{"formula": "C3Nb2TaTi", "sg": "No. 160", "case": "neutral missing Ti atom, 28-atom simulation cell, with respect to the elemental phases", "xc": "HSE06 hybrid DFT", "remark": "doubtful: it includes the strain energy of another functional's geometry", "defect formation energy [eV]": 6.9}